First-principles data

According to MS-B86bl, Au6La2Ca in P6/mmm has a density of states within about 0.4 eV of the Fermi energy of 0.588 states/eV per atom.

At the GGA-PBEsol level, PtV2Si2 in P4/mbm shows a compression modulus of 208 GPa.

At the GGA-PBEsol level, MnCs2Cl4Br2 in I4/mmm shows a magnetization M of 0.3 μB/atom.

At the HSE level, ZrHfO in P2/m shows a compression modulus of 177 GPa.